formula  symmetry  system  method  result  experiment
tetragonal NiW  No. 123  -  DFT (LDA)  lowest optical phonon at the zone centre (negative if imaginary) 168.4 cm⁻¹  -
trigonal Sn2Si  No. 156  -  DFT (r2SCAN)  lowest optical phonon at the zone centre (negative if imaginary) 38.62 cm⁻¹  -
theta-TaN  -  +1.2% isotropic strain within the (0001) plane  DFT-PBE  lowest optical phonon at the zone centre (negative if imaginary) 503.3 cm⁻¹  -
2H-MoTe2  P63/mmc  at 1.5 GPa  rev-vdW-DF2  lowest optical phonon at the zone centre (negative if imaginary) 29.94 cm⁻¹  -
dhcp Al  No. 194  -  WC  lowest optical phonon at the zone centre (negative if imaginary) 83.62 cm⁻¹  -
trigonal ordered ZnS0.75Se0.25  No. 156  -  PET-OMAD-S (machine-learned potential)  lowest optical phonon at the zone centre (negative if imaginary) 48.29 cm⁻¹  -
Ba3PbS4  Pm-3m  -  DFT-PBEsol  lowest optical phonon at the zone centre (negative if imaginary) -110.9 cm⁻¹  -
rock-salt ScN  Fm-3m  +3% biaxial strain in the (001) plane, other dimensions held  DFT-PBE  lowest optical phonon at the zone centre (negative if imaginary) 182.3 cm⁻¹  -
Mn4SiGe3  R3  -  PET-OMat-S (machine-learned potential)  lowest optical phonon at the zone centre (negative if imaginary) 134.4 cm⁻¹  -
trigonal Al2InScN4  No. 156  -2.25% (11-20) biaxial strain, out-of-plane dimension fixed  DFT-PBE  lowest optical phonon at the zone centre (negative if imaginary) 79.94 cm⁻¹; mean electronic relative permittivity 5.820; long-wavelength refractive index (mean over directions) 2.413  -
rhombohedral GaInPAs  No. 160  -  PET-OMat-S (machine-learned potential)  lowest optical phonon at the zone centre (negative if imaginary) 53.63 cm⁻¹  -
hexagonal WSSe  No. 187  -  PBE+D3(BJ)  lowest optical phonon at the zone centre (negative if imaginary) 19.33 cm⁻¹; mean electronic relative permittivity 12.43; long-wavelength refractive index (mean over directions) 3.525  -
monoclinic SbGa3N4  No. 6  -  GFN1-xTB (tight binding)  lowest optical phonon at the zone centre (negative if imaginary) 64.13 cm⁻¹  -
SiGe  P3m1  -  GFN1-xTB (tight binding)  lowest optical phonon at the zone centre (negative if imaginary) 55.42 cm⁻¹  -
tetragonal TiMoHf2O8  No. 111  -  CHGNet 0.3.0 (machine-learned potential)  lowest optical phonon at the zone centre (negative if imaginary) 82.55 cm⁻¹  -
anhydrite (CaSO4)  -  -0.8% isotropic strain within the (001) plane  DFT-PBEsol  lowest optical phonon at the zone centre (negative if imaginary) 59.19 cm⁻¹; mean electronic relative permittivity 2.759; long-wavelength refractive index (mean over directions) 1.661  unstrained CaSO4 (Cmcm): refractive index = 1.57 (anhydrous); unstrained CaSO4 (anhydrite, Cmcm): electronic permittivity = 2.5 (polycrystal, at optical frequencies)